First-principles data

RuNi2Cu2 (R-3m)
functional: vdW-DF3-opt1
density of states within about 0.2 eV of the Fermi level: 0.872 states/eV per atom

PrRh2Si2(100) (I4/mmm), 6.1 Å thick
functional: PBEsol+U
density of states within about 0.2 eV of the Fermi level: 0.659 states/eV per atom
spin polarisation near the Fermi level: 7.23 %
largest spin moment on one atom: 1.963 μB

Ta3NbC2N2(11-20) (P-6m2), 6.0 Å thick
functional: HSE03
density of states within about 0.2 eV of the Fermi level: 0.492 states/eV per atom

RuRh2NiAl4 (P4mm), (110) surface, 8.4 Å film
functional: HSE06
density of states within about 0.2 eV of the Fermi level: 0.271 states/eV per atom

Hf2Nb2CN3 (P2/m), (110) surface, 5.3 Å film
functional: HSE06
density of states within about 0.2 eV of the Fermi level: 0.189 states/eV per atom

ordered Hf1.5Zr0.5Rh(110) (P4/mmm), 4.6 Å thick
functional: r²SCAN+D3(BJ)+SOC
density of states within about 0.2 eV of the Fermi level: 0.869 states/eV per atom

Au2Zn3 (P-3m1)
functional: GAM
density of states within about 0.2 eV of the Fermi level: 0.316 states/eV per atom

RuZn2Si (P63/mmc), (10-10) surface, 10.3 Å film
functional: r2SCAN
remark: doubtful
density of states within about 0.2 eV of the Fermi level: 0.410 states/eV per atom

hexagonal vanadium disilicide(11-20), 7.6 Å thick
functional: rMS-RPBEl
density of states within about 0.2 eV of the Fermi level: 0.615 states/eV per atom

Ca2Pd3Sb2 (C2/m), (100) surface, 14.9 Å film
functional: HSE06
density of states within about 0.2 eV of the Fermi level: 0.364 states/eV per atom

LaFeCN(100) (P4/nmm), 9.0 Å thick
functional: HSE06
density of states within about 0.2 eV of the Fermi level: 0.245 states/eV per atom

ordered Ba0.5Sr0.5(001) (Fd-3m), 9.6 Å thick
functional: r²SCAN+SOC
remark: doubtful
density of states within about 0.2 eV of the Fermi level: 1.452 states/eV per atom

WSnS2Te2 (Cm)
functional: OFR2
density of states within about 0.2 eV of the Fermi level: 0.350 states/eV per atom

TiNb3Ga2, (010) film, about 13 Å thick (on the ordered crystal's own axes)
functional: r2SCAN
density of states within about 0.2 eV of the Fermi level: 0.928 states/eV per atom

Au5Cu(110) (P4/mmm), 8.1 Å thick
functional: AM05
density of states within about 0.2 eV of the Fermi level: 0.297 states/eV per atom

Au3In5Sb(010) (Imm2), 13.9 Å thick
functional: PBEsol
remark: doubtful
density of states within about 0.2 eV of the Fermi level: 0.438 states/eV per atom

LaIr2B2C (I4/mmm), (100) surface, 5.8 Å film
functional: HSE06
density of states within about 0.2 eV of the Fermi level: 0.268 states/eV per atom

Pt2Ni3Al5 (P4/mmm)
functional: BEEF-vdW
density of states within about 0.2 eV of the Fermi level: 0.382 states/eV per atom

NiCu3(001) (Pmmn), 17.2 Å thick
functional: HSE12s
density of states within about 0.2 eV of the Fermi level: 0.262 states/eV per atom

Sc3Ru2Cu (P4/mmm), (110) surface, 6.8 Å film
functional: r²SCAN-L
remark: doubtful
density of states within about 0.2 eV of the Fermi level: 0.889 states/eV per atom

MgScRhPt (F-43m)
functional: r²SCAN+SOC
density of states within about 0.2 eV of the Fermi level: 0.347 states/eV per atom
mean Fermi velocity: 3.636 10⁵ m/s

In2AlNAs2 (P3m1)
functional: PBEsol
density of states within about 0.2 eV of the Fermi level: 0.122 states/eV per atom
shear modulus (Hill average): 29.63 GPa
Young's modulus (Hill average): 78.46 GPa
elastic constant C11: 115.1 GPa
elastic constant C12: 53.65 GPa
elastic constant C13: 47.28 GPa

YSc2Cu, film with its surfaces parallel to the (110) planes, with a thickness of about 8 Å, orientation given in the ordered crystal's own axes
functional: HISS
density of states within about 0.2 eV of the Fermi level: 0.795 states/eV per atom

YIr3 (C2/m), (100) surface, 8.6 Å film
functional: optPBE-vdW
density of states within about 0.2 eV of the Fermi level: 0.978 states/eV per atom

Ta3Te2 (I4/mmm)
functional: rev-vdW-DF2
density of states within about 0.2 eV of the Fermi level: 0.499 states/eV per atom

Ni4Zn (I4/m)
functional: LDA
density of states within about 0.2 eV of the Fermi level: 1.348 states/eV per atom
spin polarisation near the Fermi level: -48.78 %
largest spin moment on one atom: 0.278 μB

Ti3Rh2Pd(110) (P4/mmm), 8.2 Å thick
functional: MS1
density of states within about 0.2 eV of the Fermi level: 1.061 states/eV per atom

CsCuF3 (I4/mcm), (100) surface, 6.5 Å film
functional: r2SCAN
remark: doubtful
density of states within about 0.2 eV of the Fermi level: 0.224 states/eV per atom

LaPd2GeSb(110) (P4/nmm), 4.5 Å thick
functional: r²SCAN+SOC
density of states within about 0.2 eV of the Fermi level: 0.657 states/eV per atom

NiAu2Zn(110) (P4mm), 4.0 Å thick
functional: r2SCAN
remark: doubtful
density of states within about 0.2 eV of the Fermi level: 0.561 states/eV per atom

VMo6(10-11) (R-3m), 7.5 Å thick
functional: LDA
density of states within about 0.2 eV of the Fermi level: 0.896 states/eV per atom

Si2C (disilicon carbide) (I41/amd)
functional: PBEsol
density of states within about 0.2 eV of the Fermi level: 0.218 states/eV per atom